Computed values

- ZrTa2Ge6 [C222]: r2SCAN electronic DOS in a window of about ±0.4 eV centered on the Fermi energy 0.262 states/eV per atom, ΔH_mix relative to ZrGe2 (P6222) and TaGe2 (P6222) -13.88 meV per atom
- Rb3K2AuBi2 [R-3m], v(Au)⁰ center, 32 atoms per supercell, pure elements as reference: TM (remark: doubtful: it includes the strain energy of another functional's geometry) energy of formation 1.01 eV
- TaMoN [P4/nmm]: HSE06 electronic DOS in a window of about ±0.4 eV centered on the Fermi energy 0.225 states/eV per atom
- V7Pd [Im-3m]: HISS (remark: doubtful: the average over energy may be far from the value at the Fermi level itself, and can even change the other way) electronic DOS in a window of about ±0.4 eV centered on the Fermi energy 0.753 states/eV per atom
- CoPdNi5 [R3m]: EAM (force field) wavenumber of the lowest-lying optical phonon at the Brillouin zone centre (negative if imaginary) 53.23 cm⁻¹
- Ti3MoRu2 [P4/mmm], Ag(Ru) center, 1 of 8 replaced: r²SCAN+rVV10 ΔE_sub 1.96 eV
- CsRbO2Cl [Cm]: MACE-MPA-0 (machine-learned potential) average volume per atom 31.2 Å^3/atom
- Zr2S3(11-20) surface [R-3], 9.2 Å thick layer: r²SCAN+SOC electronic DOS in a window of about ±0.2 eV centered on the Fermi energy 0.383 states/eV per atom
- ZrSnS4 [Pmn21], sheet, 2 layers: r²SCAN+rVV10 CBM effective mass 0.34 m_0
- CoPt3 [Pmmm], Ni(Co) center, 1 of 8 replaced: r2SCAN electronic DOS in a window of about ±0.4 eV centered on the Fermi energy 1.004 states/eV per atom, spin polarization around the Fermi energy -23.88 %, total spin moment per cell 23.74 μB, highest spin moment of any atom 2.250 μB
- BaNi2Si [P63/mmc]: TM electronic DOS in a window of about ±0.4 eV centered on the Fermi energy 0.711 states/eV per atom
- Ti6PdIn [Pm-3], v(Pd)⁰ center, supercell size: 32 atoms: r2SCAN electronic DOS in a window of about ±0.4 eV centered on the Fermi energy 1.231 states/eV per atom
- TaW2MoSe8 [P-6m2], neutral Li interstitial, 36-atom cell: rVV10 electronic DOS in a window of about ±0.4 eV centered on the Fermi energy 0.383 states/eV per atom
- ordered AlP0.2As0.2Sb0.6(100) surface [Imm2], 8.4 Å thick layer: r2SCAN surface energy per unit area 0.69 J/m^2
- Ca4ZrPd5 [P4/mmm]: PET-MAD-S 1.6 (machine-learned potential) (remark: without LO-TO splitting) highest-frequency Γ mode without LO–TO splitting 229 cm⁻¹
- Ca2Zn3Al(10-10) surface [P63/mmc], 9.6 Å thick layer: r2SCAN average nearest-neighbor distance 2.813 Å, extent of the slab's atomic coordinates along the surface normal 8.416 Å, smallest interatomic separation 2.625 Å
- Ti2VN3(010) surface [P21/m], 7.4 Å thick layer: optB88-vdW (remark: doubtful: it includes the strain energy of another functional's geometry) surface energy per unit area 2.93 J/m^2
- CoPt6Ni5 [P4/mmm], Pt(Ni)⁰ center (site 2 of 3), supercell size: 48 atoms: r²SCAN+rVV10 electronic DOS in a window of about ±0.4 eV centered on the Fermi energy 0.958 states/eV per atom, spin polarization around the Fermi energy -57.96 %, total spin moment per cell 35.35 μB, highest spin moment of any atom 2.214 μB
- ScBiTe3, v(Sc)⁰ center in a sheet, supercell size: 35 atoms: r²SCAN+D3(BJ)-ATM (remark: doubtful) electron affinity 5.80 eV
- BaMg3(0001) surface [P63/mmc], 10.7 Å thick layer: HSE06 (remark: doubtful: it includes the strain energy of another functional's geometry) surface energy per unit area 0.45 J/m^2
- MgHf3Pd4 [P4/mmm], neutral Mg vacancy, 32-atom cell: MGGAC electronic DOS in a window of about ±0.4 eV centered on the Fermi energy 0.768 states/eV per atom
- BaZnAl3 [I4mm], Ge(Al) center (5-fold site), 1 of 15 replaced: r2SCAN ΔE_sub -0.54 eV
- ordered ScAs0.25Sb0.75 [Cmmm], Bi(As) center, 1 of 4 replaced: PBEsol ΔE_sub 1.24 eV
- Zr6SnBi2 [P-62m]: AM05 electronic DOS in a window of about ±0.2 eV centered on the Fermi energy 0.454 states/eV per atom